Computed values

| Crystal | Space group | Case | Functional | Remark | Result |
|---|---|---|---|---|---|
| CdZnSn2O6 | R3 | - | DFT-LDA | - | hole effective mass mh* harmonically averaged over directions 2.367 m_e; Hill shear modulus 49.90 GPa; E_VRH 135.9 GPa; second-order elastic constant C11 301.6 GPa; second-order elastic constant C12 159.3 GPa |
| BaSrZr2O6 | Pmm2 | - | DFT (r2SCAN) | doubtful | hole effective mass mh* harmonically averaged over directions 1.421 m_e |
| Te₆O₁₁Br₂ | No. 63 | - | DFT (PBE) | - | hole effective mass mh* harmonically averaged over directions 1.219 m_e |
| CdZn₃Se₂Te₂ | No. 6 | under 1.5 GPa | r²SCAN+D4 | doubtful | hole effective mass mh* harmonically averaged over directions 0.473 m_e |
| ordered Sn₀.₅Ge₀.₅O | No. 31 | - | DFT (PBE) | - | hole effective mass mh* harmonically averaged over directions 0.630 m_e |
| Ba2ZrTiO6 | P4/mmm | - | RPBE | doubtful | hole effective mass mh* harmonically averaged over directions 1.305 m_e |
| ordered MgCl₁.₅Br₀.₅ | No. 156 | - | DFT-LDA | - | hole effective mass mh* harmonically averaged over directions 0.837 m_e; Hill shear modulus 15.58 GPa; E_VRH 39.39 GPa; second-order elastic constant C11 73.14 GPa; second-order elastic constant C12 19.94 GPa |
| In2GaAlO6 | Cm | -1.2% biaxial strain in the (100) plane | DFT (PBEsol) | doubtful | hole effective mass mh* harmonically averaged over directions 1.854 m_e |
| indium niobium sulfide (InNbS₄) | No. 82 | - | PBE+D3(BJ) | - | hole effective mass mh* harmonically averaged over directions 0.986 m_e |
| Cu₂PbGeS₄ | No. 82 | +2.4% biaxial strain parallel to (001) | WC | - | hole effective mass mh* harmonically averaged over directions 0.790 m_e |
| ordered Cd₀.₅Hg₀.₅I₂ | No. 115 | - | r²SCAN+rVV10 | - | hole effective mass mh* harmonically averaged over directions 0.616 m_e |
| Cs2Pb2Cl3Br3 | Pmmm | +1.6% uniaxial strain along [010] | DFT-LDA | - | hole effective mass mh* harmonically averaged over directions 0.156 m_e |